Within transition-state theory on ωB97M-V//r2SCAN+rVV10, the etch step (*Ge)(*Si)SiF2 + HF(g) → (*Si)SiF3 + *GeH (HF breaking the Si-Ge back bond; once the site has reacted with 1 HF) on H-terminated Si0.5Ge0.5(100)-(2×1) surface with one H per dimer atom (starting site geometry: one Si bound to F (1.60 Å), F (1.60 Å), Si (2.35 Å) and Ge (2.38 Å), cell area: 1.22 nm²) (remark: r2SCAN+rVV10 missed its lab check on barriers; one random arrangement of the alloy) is found to have a base-10 logarithm of the forward rate per unoccupied site in s⁻¹, from the gas at 1 Torr, 25 °C of -19.6, a base-10 logarithm of the forward rate per unoccupied site in s⁻¹, from the gas at 1 Torr, 250 °C of -9.9, a base-10 logarithm of the forward rate per unoccupied site in s⁻¹, from the gas at 1 Torr, 600 °C of -4.7 and a common logarithm of the elementary-step rate constant in s⁻¹ at 25 °C, referenced to the adsorbed state of -12.9.